First-principles data

a Si vacancy near the interface of SiO2 on Si(111), 8.0 Å into the Si from interface 1, at a site bonded to 4 Si
functional: TASK
remark: one site in one model; the same calculation in HSE06 missed its lab check
thermodynamic transition level ε(0/-2) relative to the Si valence band maximum: 0.75 eV

the third transition state in the aqueous oxidation of the Si-Si bond of Si(SiH3)F2-SiH3 (a cluster model of silicon) by HO2⁻, 1 further explicit water, etchant at 1 mol/L, multistep oxidation; at this point: Si-O forms and Si-O breaks
functional: B3LYP-D4/C-PCM
r(Si–Si_leaving): 2.359 Å
magnitude of the imaginary wavenumber: 44 cm-1
r(Si–O, forming): 2.605 Å
attack angle relative to the bond to the leaving group: 48 °

NbCl5(ads) → NbCl4(ads) + Cl(ads) on NbSi2(10-12) (Si termination, I precoverage 5.2 nm⁻²), supercell area of 1.53 nm²
functional: r²SCAN+rVV10//rev-vdW-DF2
remark: the same calculation in rev-vdW-DF2 missed its lab check on clean surfaces' barriers; only an estimate, as no saddle converged; it binds differently on the clean surface
ETS(covered) − ETS(clean), both relative to the gas phase: 1.96 eV

Be-Sn co-doped wurtzite GaN with 12.5% Be and 12.5% Sn on the cation sites, stress-free, single Ga36Be6Sn6N48 special quasirandom structure, collective polarization reversal through the hexagonal-BN-like intermediate
functional: r²SCAN+rVV10
remark: not checked against measurements
ferroelectric switching barrier: 412.3 meV per formula unit
relative energy of the reversed state (initial state = 0, dopants not redistributed): 0.1 meV per formula unit
½ΔP on switching, c-axis component: 133.4 μC cm⁻²

the aqueous conversion of [AsO(C6H4O2)]⁻ (trigonal pyramidal, singlet, ligand bound by 2 phenolic O) to [As(C6H4O2)(OH)2]⁻ (seesaw, singlet, ligand bound by 2 phenolic O), balanced by liquid water; ligand, in any protonation state: catecholate
functional: r²SCAN-D4/SMD//B3LYP-D4 with no outer waters
remark: not checked against measurements
standard Gibbs free energy change at 25 °C: 11.0 kJ/mol

interstitial O near the interface of Al2O3 on Si(001), 1.9 Å into the Si from interface 2, the lower (001) face of Si against Al2O3, bonded to 2 Si at charge 0, bonded to 2 Si at charge -2
functional: DFT-r2SCAN
remark: one site in one model; shallow levels aren't counted
stable charge state throughout the Si band gap: 0.00 e

perovskite BaTiO3 with 1 K for Ba and 1 Ta for Ti per 8 formula units, SG Cm, 1 SQS, stress = 0, pseudocubic a ≤ b ≤ c
functional: DFT-PBEsol
remark: the same calculation in PBEsol on the r2SCAN+rVV10 structure missed its lab check
optical dielectric constant ε_opt (E ∥ a): 5.84
relative permittivity at optical frequencies for E ∥ b: 5.84
optical permittivity ε∞ along c: 5.84

reaction TiBr* → Ti* + Br* on Si/Ti-terminated C54-TiSi2(131) (axes a < b < c)
functional: rev-vdW-DF2
remark: this method missed its lab check
activation energy (Ea) relative to the adsorbed reactant state: 0.75 eV

zincblende GaSb (No. 216), Sn-on-Sb substitution (Sn_Sb), charge state -1
functional: DFT-r2SCAN
Sn-Ga bond length (4 nearest Ga atoms): 2.60 Å
Sn–Ga stretching force constant for the 4 nearest Ga neighbors: 6.3 eV/Å²

Cu-for-Al substitution at the coincidence-type interphase boundary between (110)-oriented RuAl and (0001)-oriented Ti, solute replacing Al at its most open site, area per solute 1.26 nm², 10:18 surface unit-cell matching, misorientation 5.3°, Ti ε = -2.2% / -4.2%
functional: DFT-r2SCAN
remark: not checked against measurements; an idealized interface, with no sites tried inside the Ti; a lower structure may exist; a lower, rearranged form isn't counted
E_seg relative to a substitutional site in bulk RuAl (negative if bound): -0.50 eV

gaseous AsH2(OMe), name: methoxyarsine
functional: G0W0@ωB97X-D3(BJ)//ωB97X-D3(BJ)
remark: not checked against measurements
electron binding energy of occupied level 8, numbered downward from the highest with degenerate levels taken together: 20.2 eV
electron binding energy of occupied level 9, numbered downward from the highest with degenerate levels taken together: 22.6 eV
electron binding energy of occupied level 10, numbered downward from the highest with degenerate levels taken together: 31.1 eV

4-atom Re cluster on α-SiO2(101) (cristobalite) with a surface F density of 4.9 nm⁻², no chemical reaction with the support
functional: HSE06+D3(BJ)//r²SCAN+rVV10
remark: the same calculation in r2SCAN+rVV10 missed its lab check; rests on an intact structure that is metastable against reacting with the surface
energy of the heaped or upright form relative to the flat-lying form: -0.09 eV

corundum (Al2O3), pair made of a Ca-on-Al substitution and a Si-on-Al substitution (Ca_Al–Si_Al), charge +2, spin 1, about C1 symmetry, nucleus: O with 4 Al at 1.88 to 2.15 Å and 1 O at 2.13 Å, 7.14 Å from the atom with the most spin
functional: PBEsol on HSE06 geometries
¹⁷O Fermi contact term: -17.3 MHz
¹⁷O anisotropic hfi parameter (A∥ − a)/2: -31.7 MHz
¹⁷O NQCC: -6.16 MHz
spin density integrated over the atom's Voronoi cell: 0.396 electrons

InGaZnO4 (P2/m), Tc on Ga's site, Ga and Zn ordered in rows, charge 0, spin 2, about Cs symmetry, nucleus: O with 2 Zn at 1.94 to 1.95 Å, 1 Ga at 2.02 Å and 1 Tc at 2.20 Å, 2.2 Å from the atom with the most spin
functional: DFT-HSE06
¹⁷O HFC principal value Aii (lowest in magnitude): -17.6 MHz
intermediate-magnitude principal value of the ¹⁷O hyperfine tensor: -21.3 MHz
largest-magnitude principal value of the ¹⁷O hyperfine tensor: -27.1 MHz
A_iso^core(¹⁷O): 3.83 MHz

monoclinic HfO2, pair made of a Sr-on-Hf substitution and a Ti-on-Hf substitution (Sr_Hf–Ti_Hf), lowest-energy structure taken separately for each charge
functional: DFT-HSE06
remark: the pair may not be bound; the supercell may bias an open shell's anisotropy; not checked against measurements
variation in defect formation energy with Fermi level at the top of the valence band, charge state -3, isotropic volume change of -1.5%: 308 meV
variation in defect formation energy with Fermi level at the top of the valence band, charge state -3, isotropic volume change of +1.5%: -280 meV
E_form(ε_biax = -2%) − E_form(ε_biax = 0), (001) plane, q = -3, EF = EV: 663 meV
E_form(ε_biax = +2%) − E_form(ε_biax = 0), (001) plane, q = -3, EF = EV: -573 meV
change in defect formation energy at -1% strain under uniaxial stress along [100], charge state -3, Fermi level at the VBM: 199 meV
change in defect formation energy at +1% strain under uniaxial stress along [100], charge state -3, Fermi level at the VBM: -205 meV

CH3NH* → CH2NH* + H* on the Al-terminated NiAl(100) surface
functional: harmonic transition-state theory on r²SCAN+rVV10//rev-vdW-DF2
remark: the same calculation in rev-vdW-DF2 missed its lab check on barriers; the barrier may be too low, as DFT didn't follow the whole path
log10 of the forward rate constant in s⁻¹ at 200 °C: 1.2
log10 of the forward rate constant in s⁻¹ at 300 °C: 3.3
log10 of the forward rate constant in s⁻¹ at 400 °C: 4.7
log10 kb (s⁻¹ per site, unit coverages) at 300 °C: 0.7

the gas-phase protolysis Ru(Me-amd)2(CO)2 + HN(CH3)2 → Ru(N(CH3)2)(Me-amd)(CO)2 + HMe-amd, HMe-amd: N,N'-dimethylacetamidine, Me-amd: N,N'-dimethylacetamidinate
functional: PBE0-D3(BJ)//ωB97X-D3(BJ) (ωB97X-V for some structures)
remark: the same calculation in ωB97M-V missed its lab check on transition metals' reaction enthalpies
ΔH_rxn at 298 K: 107.7 kJ/mol

h-BN (No. 194), pair made of a B-on-N antisite and an O-on-N substitution (B_N–O_N), at the measured lattice, charge 0, spin 1/2, about C1 symmetry, nucleus: B with 2 N at 1.45 Å and 1 B at 1.58 Å, 1.58 Å from the atom with the most spin
functional: PBEsol on HSE06 geometries
isotropic hyperfine parameter a for ¹¹B: -11.7 MHz
b(¹¹B) (A∥ = a + 2b): 4.07 MHz
¹¹B nuclear quadrupole coupling eQV_zz/h: 4.20 MHz
spin density integrated over the atom's Voronoi cell: 0.074 electrons

wurtzite BeO (No. 186), pair made of a Li-on-Be substitution and a vacant Be site (Li_Be–Va_Be), in the most stable geometry along its diffusion pathway
functional: DFT-HSE06
remark: the pair may not be bound; a rival form or path lies close; not checked against measurements
lowest of the three principal elastic dipole components, charge -3, Fermi level pinned to the VBM (positive = lattice dilation): 3.7 eV
second-largest principal value of the elastic dipole tensor Pij at q = -3 with the Fermi level at the valence band edge (positive sign for expansion): 23.6 eV
largest principal value of the elastic dipole tensor in charge state -3 with the Fermi level at the VBM (positive for lattice expansion): 24.5 eV

clean iridium (111) surface, ordered monolayer of the thiol C10H5F17S (R-SH → RS* + ½ H2, R = 1H,1H,2H,2H-perfluorodecyl), areal density 2.62 nm⁻², 1-molecule supercell
functional: r²SCAN+rVV10 on rev-vdW-DF2 geometries
remark: this kind of calculation missed its lab check; such changes were mostly too negative
ΔΦ: -0.56 eV

shorted ferroelectric capacitor whose RuO2(101) electrodes meet the P4mm PbZr0.5Ti0.5O3(001) film with their O planes, 11 cation planes thick, ending in (Zr,Ti)O2, ordered alloy, rutile RuO2 strained to fit the film, abrupt single-domain model, at the interface that the polarization points away from
functional: r²SCAN+rVV10
remark: not checked against measurements; the electrode is strained by up to 5.5%; an electrode reconstructed; the film reconstructed here
Zr(film)–Ru(electrode) contacts per unit interface area: 9.4 per nm²
min. contact length (film Zr to electrode Ru): 3.15 Å
⟨d⟩ of Zr(film)–Ru(electrode) contacts: 3.44 Å

gaseous HfH(NMe2)3, name: tris(dimethylamido)hydridohafnium
functional: binary-encounter-Bethe (BEB) theory on G0W0 levels//ωB97X-D3(BJ)
remark: not checked against measurements
10 eV total electron ionisation (EI) cross-section: 0.910 Å²
12 eV total electron ionisation (EI) cross-section: 2.53 Å²
15 eV total electron ionisation (EI) cross-section: 5.72 Å²
20 eV total electron ionisation (EI) cross-section: 12.7 Å²
30 eV total electron ionisation (EI) cross-section: 22.5 Å²
50 eV total electron ionisation (EI) cross-section: 30.2 Å²

a shorted capacitor of tetragonal (P4mm) PbZr0.5Ti0.5O3 (001) between Rh-ended RhAl(001) electrodes, 16 cation planes thick, ending in (Zr,Ti)O2 below and PbO above, ordered alloy, CsCl-type RhAl strained to fit the film, abrupt single-domain model, polarized away from the top interface
functional: r²SCAN+rVV10
remark: the same calculation in HSE06 missed its lab check; the electrode is strained by up to 5.2%; a band edge is near the Fermi level in r2SCAN+rVV10, so carriers may spill into the film
electron injection barrier at the electrode from which the polarization points away: 1.57 eV
electron barrier height for polarization directed toward the interface: -0.01 eV
p-type Schottky barrier with polarisation pointing away from the interface: 1.26 eV
depth of the valence-band maximum below the electrode Fermi level (P toward the interface): 2.84 eV

nitrided SiO2 on the (11-20) face of 4H-SiC, Si atom (bonded to 1 H at 1.48 Å, 1 N at 1.77 Å and 2 C at 1.91 to 1.92 Å; 3.4 Å from the defect's centre; 0.7 Å into the 4H-SiC from the interface) at interstitial H (charge +1; at the interface) in a stack
functional: HSE06 ΔSCF
remark: atoms' shifts narrowly missed their lab check; one small model of the interface; the frozen core made Si's shifts 12% too large in test molecules
Si 2p core-level shift relative to the same atom in the defect-free structure: 0.53 eV